DFT results

gaseous SeMePh, name: methyl(phenyl)selenium by ωB97M-V//ωB97X-D3(BJ) -> ΔE for cation relaxation from the neutral equilibrium structure -0.08 eV
gaseous As(NH2)(NHtBu)2, name: aminobis(tert-butylamino)arsine by ωB97M-V//ωB97X-D3(BJ) -> ΔE for cation relaxation from the neutral equilibrium structure -0.27 eV
gaseous WCl5(NEt2), name: pentachloro(diethylamido)tungsten by ωB97M-V//ωB97X-D3(BJ) (remark: the ion is at best metastable) -> ΔE for cation relaxation from the neutral equilibrium structure -0.91 eV
gaseous Ni(CO)2(NCMe), name: (acetonitrile)dicarbonylnickel by ωB97M-V//ωB97X-D3(BJ) -> cation relaxation energy (E_rearranged − E_neutral geometry) -1.67 eV
gaseous Y(NCO)3, name: tris(isocyanato)yttrium by ωB97M-V//ωB97X-D3(BJ) -> ΔE for cation relaxation from the neutral equilibrium structure -0.62 eV, negative-ion energy change on relaxing from the neutral's geometry -0.19 eV
gaseous ScCp2(SiH3), name: bis(cyclopentadienyl)(silyl)scandium by ωB97M-V//ωB97X-D3(BJ) -> cation relaxation energy (E_rearranged − E_neutral geometry) -0.68 eV, negative-ion energy change on relaxing from the neutral's geometry -0.19 eV
gaseous S(OEt)2, name: diethoxosulfur by ωB97M-V//ωB97X-D3(BJ) -> ΔE for cation relaxation from the neutral equilibrium structure -0.63 eV